First-principles data

Crystal	Case	Method	Remark	⁶⁷Zn quadrupolar coupling constant C_Q [MHz]
amorphous In-Zn oxide (In:Zn = 5:1)	Zn atom (bonded to 4 O; 2.50 Å from the defect) at interstitial H (charge +1; as a hydroxyl; nearest metals In at 2.4 Å, Zn at 2.5 Å, In at 2.6 Å, Zn at 2.9 Å and In at 3.2 Å)	LAK on r2SCAN geometries	such values missed their lab check; a learned potential made the glass; the sign means little, as η is near 1	17.7